r2SCAN+D3(BJ)-ATM run on AlP (space group P42/mnm), -3% biaxial strain in the (100) plane (remark: without LO-TO splitting) finished: highest zone-center phonon frequency = 486 cm⁻¹
G0W0+BSE run on HNaO (space group Cmc21) finished: binding energy of the lowest direct exciton = 1.201 eV, energy of the lowest bright exciton = 6.456 eV, refractive index at 589 nm with excitons = 1.545 [observed: HNaO (orthorhombic, Cmcm): refractive index 1.457 (at 589 nm, least principal value)]
PET-OMAD-S (machine-learned potential) run on PbSn2Ta9 (space group C2/m) (remark: without LO-TO splitting) finished: highest zone-center phonon frequency = 210 cm⁻¹
MACE-MPA-0 (machine-learned potential) run on Cu2MgPd3 (space group P-3m1) finished: shear modulus (Hill average) = 44.73 GPa, Young's modulus (Hill average) = 119.5 GPa, elastic constant C11 = 189.6 GPa, elastic constant C12 = 82.39 GPa, elastic constant C13 = 83.93 GPa, elastic constant C33 = 217.7 GPa
hybrid DFT (HSE06) run on GeRu4Si (space group P4/mmm) finished: volume = 14.8 Å³ per atom
DFT (PBEsol) run on AuCuAl2O4 (space group P-6m2), at 4 GPa (remark: without LO-TO splitting) finished: highest zone-center phonon frequency = 822 cm⁻¹
DFT (r2SCAN) run on Al2Ba2O5 (space group C2/m) finished: static dielectric constant = 17.3
DFT (r2SCAN) run on Ruddlesden-Popper Ba2ZrO4 (space group I4/mmm), +1% uniaxial strain along [100] finished: calculated band gap = 3.56 eV